With an optimally tuned hybrid (PBE-based), we obtain for Ca(SCN)2 in Pm, No. 6 an excess of the minimum direct energy gap over Eg as predicted by the optimally tuned hybrid of 0.34 eV, a tuned SR EXX fraction of 43.1 % and a Wannier spread Ω of the orbital used for tuning of 3.14 Å².